Relaxed structures from a DFT study of O on As's site at the B core of the 90° Shockley partial in BAs (F-43m)

They can include metastable forms and reference structures, such as a clean host or a free molecule. Learned potentials proposed many of the starting structures, and made any amorphous part.

The defect in the dipole's cell (As287B288O, charge -1), relaxed in r2SCAN:
576
Lattice="16.5858 -16.6472 0.0114 18.557 16.6472 -0.0169 0 0 13.5337" pbc="T T T"
As 17.342 -14.208 0.031
B 19.255 -13.5 0.029
As 13.283 -11.453 0.025
As 19.161 -11.429 0.021
B 15.237 -10.743 0.026
B 21.078 -10.714 0.017
As 9.277 -8.698 0.02
As 15.201 -8.658 0.023
As 21.041 -8.659 0.014
B 11.245 -7.966 0.019
B 17.159 -7.966 0.021
As 17.174 -5.888 0.024
As 22.973 -5.932 0.006
As 11.256 -5.845 0.006
B 24.911 -5.295 0.017
B 7.253 -5.184 0.01
B 13.247 -5.164 0.028
B 19.137 -5.201 0.019
As 24.935 -3.27 0.018
As 30.63 -3.196 0.007
As 7.181 -3.092 0.002
As 13.308 -3.072 0.037
As 19.216 -3.127 0.025
B 26.849 -2.6 0.003
B 3.216 -2.434 0.024
B 15.327 -2.405 0.035
B 21.184 -2.442 0.017
As 21.365 -0.368 0.014
B 23.352 0.286 -0.001
B 1.007 0.353 0.042
B 17.523 0.352 0.039
As 17.781 2.423 0.023
As 29.972 2.369 0.026
As 6.506 2.485 0.002
As 12.095 2.612 0.009
B 19.774 3.112 0.02
B 31.928 3.113 0.019
B 14.024 3.203 0.007
As 25.839 5.112 -0.009
As 14.083 5.248 0.005
As 19.884 5.188 0.013
B 27.836 5.824 0.004
B 16.024 5.915 0.007
B 21.869 5.867 0.013
As 16.053 7.974 0.005
As 21.901 7.952 0.009
B 12.195 8.641 -0.005
B 23.872 8.641 0.007
B 17.994 8.665 0.005
As 12.184 10.674 -0.007
As 17.975 10.735 0.004
As 23.854 10.739 0.003
B 14.098 11.394 -0.002
B 19.913 11.431 0.004
As 19.838 13.506 0.006
B 15.935 14.185 0.008
As 32.283 -0.379 0.05
As 3.007 -0.342 0.065
As 15.516 -0.33 0.059
B 30.265 0.295 0.056
B 6.747 0.394 0.056
B 11.653 0.619 0.155
B 10.032 0.757 0.53
As 9.366 2.507 1.524
As 10.249 -2.942 1.631
B 7.375 5.965 1.646
As 14.419 -14.218 1.719
B 16.345 -13.502 1.719
As 16.244 -11.43 1.715
As 22.058 -11.408 1.699
B 12.255 -10.791 1.715
B 18.18 -10.731 1.711
As 12.234 -8.679 1.709
As 18.141 -8.659 1.71
As 23.938 -8.647 1.681
B 8.283 -7.991 1.711
B 14.207 -7.968 1.716
B 20.083 -7.961 1.706
B 25.877 -7.992 1.696
As 25.872 -5.965 1.701
As 8.271 -5.868 1.701
As 14.221 -5.871 1.719
As 20.096 -5.895 1.709
B 27.808 -5.321 1.694
B 16.204 -5.19 1.717
B 22.044 -5.213 1.7
B 10.245 -5.133 1.687
As 27.807 -3.301 1.682
As 4.236 -3.116 1.718
As 16.28 -3.109 1.724
As 22.112 -3.145 1.708
B 29.701 -2.564 1.724
B 24.066 -2.483 1.702
B 6.192 -2.387 1.717
B 18.272 -2.425 1.718
B 12.328 -2.321 1.713
As 18.451 -0.35 1.727
As 24.207 -0.399 1.724
B 20.449 0.335 1.719
B 26.195 0.275 1.665
B 33.255 0.345 1.706
As 26.735 2.298 1.692
As 3.665 2.448 1.711
As 20.729 2.404 1.709
As 14.877 2.453 1.717
B 28.872 2.966 1.706
B 16.848 3.127 1.713
B 22.77 3.067 1.707
B 5.551 3.175 1.698
B 11.193 3.323 1.685
As 28.828 5.103 1.702
As 16.958 5.201 1.703
As 22.849 5.154 1.702
As 11.207 5.327 1.689
B 24.855 5.812 1.702
B 13.146 5.947 1.695
B 18.922 5.889 1.703
As 24.869 7.931 1.698
As 13.16 7.983 1.694
As 18.961 7.965 1.699
B 15.092 8.666 1.695
B 20.921 8.655 1.699
As 15.073 10.72 1.694
As 20.904 10.738 1.698
B 16.996 11.423 1.696
B 22.858 11.442 1.696
As 16.925 13.49 1.695
B 18.838 14.2 1.696
As 18.637 16.292 1.7
As 29.441 -0.54 1.834
As 12.526 -0.243 1.827
B 3.99 0.368 1.768
B 14.572 0.383 1.757
As 6.072 -0.285 1.851
As 27.147 -0.591 3.235
B 8.382 3.265 3.272
As 8.352 5.295 3.31
As 17.35 -14.204 3.41
B 19.263 -13.493 3.408
As 13.293 -11.451 3.404
As 19.166 -11.424 3.401
B 15.244 -10.74 3.404
B 21.088 -10.72 3.393
As 9.274 -8.702 3.403
As 15.206 -8.659 3.403
As 21.051 -8.657 3.393
B 11.243 -7.968 3.395
B 17.163 -7.965 3.401
B 22.983 -7.962 3.378
As 17.179 -5.889 3.403
As 22.99 -5.912 3.389
As 11.247 -5.845 3.387
B 24.933 -5.256 3.386
B 7.277 -5.199 3.408
B 13.237 -5.153 3.408
B 19.141 -5.197 3.4
As 24.962 -3.21 3.393
As 30.655 -3.213 3.412
As 7.206 -3.062 3.41
As 19.224 -3.125 3.403
As 13.282 -3.05 3.42
B 9.24 -2.731 3.374
B 26.906 -2.593 3.377
B 3.207 -2.438 3.407
B 15.313 -2.4 3.414
B 21.191 -2.439 3.402
As 21.378 -0.367 3.41
As 32.383 -0.371 3.406
As 2.999 -0.344 3.414
As 15.488 -0.325 3.448
B 23.362 0.281 3.446
B 30.436 0.298 3.4
B 1.019 0.355 3.401
B 17.511 0.355 3.421
As 23.718 2.345 3.419
As 17.78 2.425 3.403
As 30.004 2.364 3.385
As 6.53 2.503 3.393
As 12.013 2.527 3.395
B 25.815 2.977 3.422
B 19.775 3.113 3.398
B 31.946 3.121 3.386
B 13.967 3.162 3.404
As 25.842 5.101 3.411
As 14.063 5.225 3.392
As 19.884 5.189 3.393
B 27.836 5.821 3.396
B 16.012 5.9 3.393
B 21.871 5.867 3.391
B 10.262 5.984 3.378
As 10.256 8.007 3.383
As 16.048 7.964 3.388
As 21.902 7.955 3.39
B 23.878 8.641 3.389
B 12.199 8.654 3.386
B 17.99 8.658 3.391
As 12.19 10.688 3.385
As 17.973 10.729 3.388
As 23.857 10.745 3.389
B 14.113 11.385 3.396
B 19.91 11.426 3.389
As 19.835 13.502 3.388
B 15.958 14.184 3.391
O 10.067 0.134 3.505
B 11.463 0.453 3.533
B 7.125 0.485 3.621
B 8.905 0.485 4.289
As 9.234 2.539 4.957
B 7.385 5.956 5.027
As 14.417 -14.219 5.103
B 16.345 -13.504 5.102
As 16.244 -11.43 5.097
As 22.059 -11.4 5.084
B 12.282 -10.76 5.093
B 18.181 -10.732 5.093
As 12.25 -8.664 5.088
As 18.14 -8.66 5.092
As 23.946 -8.644 5.062
B 8.28 -8 5.098
B 14.217 -7.96 5.092
B 20.081 -7.964 5.085
B 25.878 -7.966 5.08
As 8.273 -5.884 5.103
As 14.229 -5.87 5.092
As 20.095 -5.901 5.088
As 25.877 -5.932 5.085
B 27.817 -5.288 5.087
B 10.257 -5.179 5.089
B 16.21 -5.19 5.092
B 22.038 -5.218 5.081
As 27.816 -3.255 5.088
As 22.112 -3.162 5.088
As 4.221 -3.132 5.097
As 16.29 -3.112 5.094
As 10.265 -3.04 5.101
B 24.05 -2.496 5.088
B 29.692 -2.501 5.09
B 6.157 -2.393 5.113
B 18.279 -2.424 5.091
B 12.311 -2.335 5.127
As 24.357 -0.477 5.092
As 29.586 -0.399 5.091
As 5.904 -0.297 5.121
As 18.465 -0.349 5.096
B 20.448 0.34 5.09
B 27.585 0.268 5.085
B 33.293 0.346 5.096
B 3.92 0.367 5.098
B 14.526 0.381 5.148
As 26.987 2.302 5.086
As 14.872 2.449 5.098
As 20.72 2.41 5.089
As 3.666 2.455 5.084
B 16.848 3.124 5.092
B 22.744 3.085 5.088
B 28.958 3.061 5.085
B 5.556 3.192 5.079
B 11.142 3.24 5.081
As 16.958 5.2 5.086
As 22.84 5.164 5.085
As 28.88 5.152 5.082
As 11.187 5.278 5.076
B 24.841 5.832 5.084
B 13.129 5.926 5.082
B 18.923 5.886 5.086
As 24.863 7.938 5.083
As 13.153 7.969 5.078
As 18.961 7.962 5.083
B 15.092 8.649 5.081
B 20.92 8.65 5.083
As 15.08 10.7 5.08
As 20.9 10.732 5.082
B 17 11.42 5.082
B 22.852 11.43 5.083
As 16.937 13.491 5.082
B 18.852 14.201 5.084
As 18.678 16.296 5.091
As 12.427 -0.237 5.259
As 8.752 -0.283 6.406
B 9.127 -2.343 6.72
B 23.358 0.281 6.735
B 25.814 2.977 6.749
B 8.359 3.266 6.668
As 8.332 5.295 6.72
As 17.351 -14.205 6.795
B 19.262 -13.497 6.788
As 13.292 -11.448 6.789
As 19.167 -11.424 6.783
B 15.244 -10.738 6.789
B 21.083 -10.708 6.772
As 9.278 -8.704 6.789
As 15.205 -8.655 6.787
As 21.048 -8.65 6.774
B 11.251 -7.983 6.778
B 17.163 -7.963 6.784
B 22.98 -7.959 6.758
As 11.268 -5.876 6.775
As 17.177 -5.887 6.785
As 22.988 -5.91 6.769
B 24.932 -5.253 6.781
B 7.251 -5.188 6.792
B 13.254 -5.176 6.785
B 19.14 -5.198 6.781
As 24.961 -3.209 6.782
As 30.654 -3.213 6.769
As 7.191 -3.097 6.793
As 13.323 -3.086 6.785
As 19.22 -3.124 6.784
B 26.905 -2.593 6.796
B 3.224 -2.432 6.8
B 15.339 -2.411 6.783
B 21.188 -2.439 6.776
As 21.374 -0.367 6.774
As 32.379 -0.371 6.781
As 3.045 -0.337 6.822
As 15.547 -0.335 6.791
B 30.433 0.298 6.784
B 1.042 0.356 6.81
B 6.809 0.384 6.813
B 17.541 0.351 6.783
As 23.718 2.345 6.757
As 17.786 2.423 6.783
As 30.004 2.365 6.787
As 6.514 2.48 6.769
As 12.071 2.573 6.799
B 19.777 3.112 6.783
B 31.946 3.123 6.783
B 14.003 3.192 6.785
As 25.843 5.101 6.756
As 14.08 5.242 6.777
As 19.885 5.188 6.779
B 27.837 5.82 6.768
B 16.022 5.911 6.778
B 21.869 5.866 6.779
B 10.252 5.975 6.757
As 10.252 8.002 6.758
As 16.054 7.971 6.776
As 21.901 7.951 6.777
B 23.871 8.639 6.776
B 12.196 8.651 6.766
B 17.996 8.663 6.775
As 12.188 10.686 6.768
As 17.979 10.733 6.775
As 23.854 10.736 6.777
B 14.111 11.385 6.762
B 19.917 11.432 6.776
As 19.846 13.508 6.778
B 15.956 14.184 6.77
As 27.139 -0.59 6.931
B 11.61 0.585 7.089
B 9.971 0.566 7.784
As 9.337 2.545 8.297
As 23.933 -8.639 8.445
B 10.277 -5.139 8.438
As 10.307 -3.024 8.386
As 29.437 -0.538 8.351
B 5.529 3.194 8.448
B 7.367 5.977 8.409
As 14.42 -14.216 8.487
B 16.346 -13.501 8.486
As 16.245 -11.428 8.48
As 22.049 -11.396 8.457
B 12.257 -10.792 8.48
B 18.181 -10.731 8.475
As 12.237 -8.682 8.477
As 18.14 -8.657 8.475
B 8.287 -7.981 8.48
B 14.21 -7.971 8.481
B 20.082 -7.961 8.469
B 25.873 -7.986 8.46
As 25.871 -5.96 8.465
As 8.289 -5.856 8.475
As 14.226 -5.875 8.483
As 20.094 -5.894 8.472
B 27.807 -5.319 8.478
B 16.207 -5.192 8.48
B 22.043 -5.212 8.465
As 27.807 -3.3 8.492
As 4.246 -3.109 8.493
As 16.285 -3.112 8.483
As 22.11 -3.144 8.469
B 29.7 -2.562 8.456
B 24.064 -2.483 8.474
B 6.199 -2.37 8.505
B 18.275 -2.425 8.478
B 12.381 -2.349 8.465
As 18.461 -0.351 8.485
As 24.204 -0.399 8.457
As 12.733 -0.275 8.544
B 20.454 0.335 8.475
B 26.192 0.275 8.506
B 33.259 0.347 8.477
B 3.99 0.374 8.533
B 14.692 0.37 8.503
As 26.734 2.297 8.479
As 14.903 2.448 8.474
As 20.732 2.404 8.473
As 3.654 2.453 8.475
B 28.873 2.966 8.465
B 16.862 3.13 8.477
B 22.772 3.068 8.47
B 11.182 3.322 8.454
As 28.829 5.102 8.462
As 16.965 5.202 8.47
As 22.852 5.156 8.468
As 11.208 5.326 8.459
B 24.857 5.815 8.465
B 13.145 5.949 8.463
B 18.927 5.892 8.47
As 24.875 7.936 8.464
As 13.161 7.984 8.462
As 18.964 7.967 8.468
B 15.092 8.667 8.465
B 20.923 8.659 8.467
As 15.074 10.721 8.465
As 20.909 10.742 8.469
B 16.996 11.425 8.465
B 22.863 11.45 8.469
As 16.925 13.492 8.464
B 18.838 14.202 8.467
As 18.644 16.294 8.472
As 6.058 -0.268 8.607
As 9.864 -0.238 9.79
B 8.352 3.288 10.006
B 22.97 -7.975 10.146
B 9.401 -2.298 10.075
As 32.29 -0.378 10.136
B 30.271 0.294 10.125
As 29.973 2.368 10.146
As 12.035 2.498 10.136
As 8.335 5.309 10.077
B 10.252 5.986 10.138
As 10.251 8.007 10.147
As 17.339 -14.205 10.18
B 19.25 -13.493 10.176
As 13.284 -11.454 10.172
As 19.158 -11.426 10.168
B 15.239 -10.745 10.172
B 21.077 -10.721 10.158
As 9.278 -8.697 10.168
As 15.202 -8.661 10.172
As 21.041 -8.663 10.16
B 11.247 -7.962 10.165
B 17.16 -7.967 10.169
As 17.175 -5.889 10.171
As 22.972 -5.932 10.156
As 11.256 -5.844 10.153
B 24.91 -5.294 10.152
B 13.247 -5.161 10.177
B 19.138 -5.2 10.167
B 7.306 -5.12 10.171
As 24.934 -3.269 10.158
As 30.631 -3.193 10.173
As 13.307 -3.065 10.185
As 19.216 -3.126 10.17
As 7.298 -2.981 10.166
B 26.849 -2.601 10.17
B 3.198 -2.435 10.174
B 15.334 -2.405 10.183
B 21.184 -2.442 10.167
As 21.365 -0.368 10.18
As 2.979 -0.343 10.184
As 15.553 -0.331 10.214
B 23.353 0.287 10.187
B 0.995 0.355 10.177
B 11.798 0.411 10.21
B 17.544 0.352 10.192
As 17.794 2.426 10.168
As 23.714 2.35 10.188
As 6.475 2.561 10.154
B 25.809 2.997 10.193
B 19.783 3.115 10.163
B 31.929 3.112 10.152
B 13.983 3.154 10.16
As 25.839 5.112 10.176
As 14.068 5.218 10.153
As 19.891 5.193 10.16
B 27.837 5.825 10.159
B 16.015 5.899 10.159
B 21.877 5.875 10.157
As 16.047 7.964 10.156
As 21.911 7.965 10.156
B 12.196 8.649 10.153
B 17.99 8.659 10.159
B 23.889 8.662 10.153
As 12.185 10.679 10.158
As 17.971 10.731 10.157
As 23.885 10.774 10.153
B 14.099 11.398 10.159
B 19.908 11.428 10.158
As 19.829 13.503 10.157
B 15.938 14.187 10.152
As 26.613 -0.588 10.281
B 6.921 0.563 10.429
B 8.561 0.564 11.112
As 9.199 2.533 11.679
As 23.938 -8.652 11.833
B 25.872 -7.98 11.847
B 10.268 -5.127 11.848
As 10.294 -3.004 11.824
B 6.154 -2.373 11.847
B 11.137 3.206 11.814
As 28.876 5.16 11.848
As 11.179 5.261 11.822
B 24.842 5.845 11.849
B 13.127 5.913 11.84
B 7.377 5.952 11.799
As 13.15 7.959 11.841
As 18.963 7.964 11.849
As 24.869 7.951 11.847
B 15.085 8.652 11.846
B 20.922 8.653 11.848
As 15.069 10.71 11.846
As 20.903 10.734 11.846
B 16.99 11.425 11.848
B 22.855 11.436 11.843
As 16.917 13.498 11.848
As 14.391 -14.223 11.872
B 16.329 -13.513 11.872
As 16.235 -11.437 11.866
As 22.044 -11.39 11.859
B 12.277 -10.756 11.864
B 18.173 -10.738 11.863
As 12.248 -8.657 11.859
As 18.133 -8.665 11.861
B 8.286 -7.981 11.86
B 14.216 -7.959 11.865
B 20.074 -7.973 11.855
As 25.865 -5.953 11.851
As 8.288 -5.857 11.857
As 14.228 -5.869 11.867
As 20.084 -5.908 11.858
B 27.803 -5.301 11.854
B 16.209 -5.189 11.866
B 22.027 -5.234 11.851
As 27.782 -3.271 11.854
As 22.085 -3.178 11.856
As 4.223 -3.129 11.854
As 16.287 -3.111 11.873
B 24.03 -2.566 11.856
B 29.646 -2.497 11.856
B 18.277 -2.424 11.867
B 12.336 -2.34 11.897
As 24.274 -0.544 11.86
As 29.44 -0.413 11.856
As 5.801 -0.286 11.917
As 18.463 -0.349 11.88
B 20.444 0.342 11.868
B 27.507 0.298 11.851
B 33.186 0.34 11.863
B 3.854 0.37 11.886
B 14.587 0.378 11.911
As 26.976 2.335 11.852
As 14.893 2.449 11.858
As 20.718 2.412 11.86
As 3.647 2.459 11.857
B 16.861 3.126 11.857
B 22.74 3.088 11.856
B 28.947 3.075 11.852
B 5.531 3.212 11.856
As 16.964 5.201 11.852
As 22.842 5.17 11.852
B 18.927 5.888 11.852
B 18.835 14.201 11.85
As 18.62 16.29 11.858
As 12.54 -0.25 11.975
As 8.648 -0.281 13.096
B 9.119 -2.322 13.442
As 26.604 -0.587 13.418
B 8.364 3.247 13.426
B 22.971 -7.974 13.529
As 23.713 2.35 13.524
B 25.809 2.996 13.512
As 8.334 5.282 13.487
B 10.254 5.962 13.515
As 10.251 7.992 13.522
